Q: What does DFT (PBE) give for Hf4ZrCN4 (R3m)?
A: The density of states within about 0.2 eV of the Fermi level is 0.312 states/eV per atom.

Task: estimate the DFT (PBE) result for As2 Nd1 Pd2 (I4/mmm).
Answer: density of states within about 0.2 eV of the Fermi level 1.061 states/eV per atom, spin polarisation near the Fermi level 63.75 % and largest spin moment on one atom 3.110 μB

Task: estimate the PBE+D3(BJ) result for mercuric oxide (Imm2).
Answer: formation energy -0.21 eV per atom
As measured, HgO (Pnma) has a formation enthalpy of -90.7 kJ/mol (298.15 K, red form).

Q: What does EAM (force field) give for Al2 Co1 Cu1 (P4/mmm)?
A: The volume is 13.4 Å³ per atom.

Task: estimate the optB88-vdW result for Mo1 Re1 S2 Se2 (P3m1) (pressure: 3 GPa).
Answer: density of states within about 0.2 eV of the Fermi level 0.539 states/eV per atom

Task: estimate the DFT (PBE) result for Ir2 Ti1 Zn1 (Fm$\bar{3}$m) (under biaxial strain of -0.8% in the (111) plane).
Answer: lattice constant a 6.106 Å, density 14.52 g/cm³, mean distance to the nearest neighbour 2.636 Å, shortest distance from Ti to its first shell of neighbours 2.636 Å, longest distance from Ti to its first shell of neighbours 2.669 Å and strain normal to the (111) plane 0.568 %

Task: estimate the DFT (PBEsol) result for SnGeSi2O8 (Imm2) (-2% biaxial strain in the (010) plane).
Answer: lattice constant a 6.041 Å, lattice constant b 6.360 Å, lattice constant c 5.633 Å, density 5.763 g/cm³, mean distance to the nearest neighbour 1.781 Å and shortest distance from O to its first shell of neighbours 1.719 Å

Q: What does RPBE give for Rb3CrF6 (I4/mmm)?
A: The largest spin moment on one atom is 2.811 μB.

Task: estimate the DFT (PBEsol) result for TiTaW6 (Pmmm) (+1.6% biaxial strain in the (001) plane, other dimensions held).
Answer: density of states within about 0.2 eV of the Fermi level 0.521 states/eV per atom, energy relative to the unstrained cell 15.28 meV/atom and mean in-plane stress, positive in tension 9.656 GPa

Q: What does PET-OMat-S+D3(BJ) (machine-learned potential) give for Ag1 Au1 Te1 (Cmcm) (-4.5% [001] uniaxial strain, lateral dimensions fixed) (remark: doubtful: it relaxed to a cell whose proportions differ from the given one's by over 8%)?
A: The energy relative to the unstrained cell is 3.367 meV/atom and the uniaxial stress, positive in tension is -1.085 GPa.

Task: estimate the DFT (PBE) result for cubic BaZrO3 (Pm-3m) (started as Pm-3m).
Answer: bulk modulus 149 GPa

Q: What does PET-MAD-S 1.6 (machine-learned potential) give for Ga1 In1 Sb2 (P3m1)?
A: The lowest optical phonon at the zone centre (negative if imaginary) is 41.39 cm⁻¹.

Q: What does r²SCAN+D3(BJ) give for La3 N3 O4 Si2 (I$\bar{4}$m2) (remark: doubtful: it includes the strain energy of another functional's geometry)?
A: The formation energy is -2.50 eV per atom.

Task: estimate the DFT (r2SCAN) result for Co1 Ge4 Ni2 Ru1 (Pm).
Answer: density of states within about 0.4 eV of the Fermi level 0.381 states/eV per atom

Task: estimate the PET-MAD-S 1.6 (machine-learned potential) result for Al1 As1 Ga2 P2 (P3m1) (remark: without LO-TO splitting).
Answer: highest zone-center phonon 432 cm⁻¹

Q: What does DFT (PBE) give for zincblende cadmium selenide (F$\bar{4}$3m) (+1.5% axial strain in the [001] direction)?
A: The energy relative to the unstrained cell is 0.468 meV/atom and the uniaxial stress, positive in tension is 0.386 GPa.

Q: What does RPBE give for ZrS2 (Pca21) (-1.5% uniaxial strain along [100])?
A: The calculated smallest direct gap is 1.154 eV.

Q: What does DFT (PBEsol) give for Co1 Fe2 Pd1 (P4/mmm)?
A: The density of states within about 0.2 eV of the Fermi level is 0.971 states/eV per atom, the mean Fermi velocity is 3.606 10⁵ m/s, the spin polarisation near the Fermi level is -64.49 % and the largest spin moment on one atom is 2.710 μB.

Q: What does PBE+D3(BJ) give for In2Sb2SeTe5 (Cm)?
A: The density is 6.617 g/cm³, the mean distance to the nearest neighbour is 2.887 Å, the lattice constant a is 17.44 Å, the lattice constant b is 4.320 Å, the lattice constant c is 7.934 Å and the β of the conventional cell is 92.55 °.

Task: estimate the DFT (PBEsol) result for Ni2 Pb1 Zn1 (Fm$\bar{3}$m) (keeping the Ni$_2$ZnGe lattice).
Answer: mean distance to the nearest neighbour 2.480 Å and mean distance from the Pb site to its 8 nearest neighbours 2.480 Å

Q: What does DFT (PBEsol) give for Co4 Ge1 Si3 (P2$_1$) (+1.5% axial strain in the [001] direction)?
A: The volume is 11.0 Å³ per atom.

Q: What does DFT-LDA give for CsCl-type CaCd?
A: The formation energy is -0.39 eV per atom.

Q: What does DFT-LDA give for Ga3 In1 S4 (P3m1) (remark: doubtful: it includes the strain energy of another functional's geometry)?
A: The formation energy is -0.68 eV per atom.

Task: estimate the DFT (r2SCAN) result for S1 Te1 W1 (P$\bar{6}$m2) (+3% axial strain in the [1$\bar{1}$00] direction).
Answer: calculated band gap 0.00 eV